At the DFT (r2SCAN) level, Pb2HfTiO6 (P4mm, No. 99) shows a volume of 13 Å³/atom.